Within DFT-LDA, a two-dimensional (2D) nanosheet of Na₂ZrCl₆ in R3̄ (2 layers) is found to have a directionally averaged hole effective mass (harmonic mean) of 4.667 m_0.
Within DFT-LDA, Al₃GaTeSeS₂ in Pm is found to have a directionally averaged hole effective mass (harmonic mean) of 0.750 m_0.
Within DFT-LDA, Ba₂TeH₂ in I4/mmm (remark: doubtful) is found to have a directionally averaged hole effective mass (harmonic mean) of 0.769 m_0.
Within mBEEF, a two-dimensional (2D) nanosheet of CdI₂ in P3̄m1 (3 layers) is found to have a directionally averaged hole effective mass (harmonic mean) of 0.912 m_0.
Within r²SCAN, BaAs₂P in C2/m is found to have a directionally averaged hole effective mass (harmonic mean) of 0.530 m_0.
Within HSE06+D3(BJ), a two-dimensional (2D) nanosheet of Sn₂O₃ in C2/m (2 layers) (remark: doubtful) is found to have a directionally averaged hole effective mass (harmonic mean) of 1.093 m_0.
Within BLYP+D3, NaMg2AlSe4 in I-42m (remark: doubtful) is found to have a directionally averaged hole effective mass (harmonic mean) of 1.671 m_0.
Within PBEsol+D3, BaSr₃O₈ in Immm (remark: doubtful) is found to have a directionally averaged hole effective mass (harmonic mean) of 2.624 m_0.
Rb2ZrCl2I4 in C2/m was studied in GGA-PBEsol (remark: doubtful), where its directionally averaged hole effective mass (harmonic mean) equals 1.187 m_0.
K₂HfH₄F₂ in Amm2 was studied in GGA-PBEsol, where its directionally averaged hole effective mass (harmonic mean) equals 1.737 m_0, its isotropic shear modulus μ (Hill approximation) equals 28.91 GPa, its Young's modulus (Voigt–Reuss–Hill average) equals 71.85 GPa, its maximum phonon frequency at Γ (simulation cell) equals 1396 cm-1, its ν_VRH equals 0.243 and its polycrystalline P-wave velocity equals 4.385 km/s.
Within HSE, FrKCl₂ in R3̄m (remark: doubtful) is found to have a directionally averaged hole effective mass (harmonic mean) of 1.665 m_0.
SrCa₂Te₃ in P3̄m1 was studied in GAM, where its directionally averaged hole effective mass (harmonic mean) equals 0.346 m_0.